According to r2SCAN, Bi<sub>2</sub>CoHfO<sub>6</sub> (space group No. 14) has a heat of formation of -1.93 eV/atom.
Experiment gives SnSe (Pnma) a density of 6.18 g/cm³ (theoretical (fully dense) density). At the vdW-DF-cx level, SnSe (space group No. 164) shows a crystallographic density D<sub>x</sub> of 5.70 g/cm^3, a decomposition energy ΔE<sub>d</sub> (compound minus competing phases) of 125 meV/atom and a density of states at the Fermi level of 0.15 per eV per atom.
According to r2SCAN, ScTiFe<sub>4</sub> (space group No. 186) has a crystallographic density D<sub>x</sub> of 6.23 g/cm^3, a decomposition energy ΔE<sub>d</sub> (compound minus competing phases) of 18 meV/atom, a cohesion energy of 4.76 eV/atom and a density of states at the Fermi level of 0.42 per eV per atom.
According to r2SCAN+rVV10, CsK<sub>4</sub>CuSb<sub>2</sub> (space group No. 166) has a magnetic moment of 0.00 μ_B/atom.
At the r2SCAN level, rhombohedral LaWN<sub>3</sub> shows a crystallographic density D<sub>x</sub> of 9.34 g/cm^3, a decomposition energy ΔE<sub>d</sub> (compound minus competing phases) of -93 meV/atom and a cohesion energy of 6.47 eV/atom.
At the r2SCAN+U level, CrCl (space group Fm-3m) shows a volume of 20.3 A^3/atom.
According to PBEsol+DMFT at 600 K with a fixed double counting, paramagnetic, MgMn6In2Ga2Sn2 (space group P6/mmm) (double counting: fixed, kelvin: 600) has a calculated paramagnetic-phase band gap from dynamical mean-field theory of 0.0 eV, a maximum persistent local magnetic moment along one axis in the paramagnetic state (DMFT) of 3.1 μB and a largest equal-time local moment ⟨m_z²⟩^(1/2) from dynamical mean-field theory (DMFT) of 3.37 μB.
According to PBE, NiSiSe (space group No. 198) has a B<sub>0</sub> of 114 GPa.
According to r2SCAN, ZnBe<sub>2</sub>Se<sub>3</sub> (space group No. 36) has a crystallographic density D<sub>x</sub> of 4.70 g/cm^3, a decomposition energy ΔE<sub>d</sub> (compound minus competing phases) of 13 meV/atom and a cohesion energy of 3.67 eV/atom.
At the PBE level, Mg<sub>3</sub>NF<sub>3</sub> (space group No. 221) shows a B<sub>0</sub> of 106 GPa.
According to HSE06, Cs3AuO3 (space group C2/m) has a calculated E<sub>g</sub>^dir of 3.39 eV, a crystallographic density D<sub>x</sub> of 6.27 g/cm^3 and a decomposition energy ΔE<sub>d</sub> (compound minus competing phases) of 37 meV/atom.
At the r2SCAN+rVV10 level, Mn(SeH)<sub>2</sub> (space group No. 43) shows a calculated VBM–CBM gap of 2.78 eV.
According to r2SCAN, Sr<sub>5</sub>Pt<sub>2</sub>Pb (space group No. 140) has a volume of 33.0 A^3/atom.
According to r2SCAN+U, K<sub>2</sub>VIO<sub>7</sub> (space group No. 2) has a magnetic moment of 0.00 μ_B/atom.
According to HSEsol, WI2Cl4 (space group Cm) has a volume of 31.8 A^3/atom.
At the r2SCAN+U level, Sr<sub>2</sub>FeWO<sub>6</sub> (space group No. 1) shows a calculated E<sub>g</sub>^dir of 0.84 eV.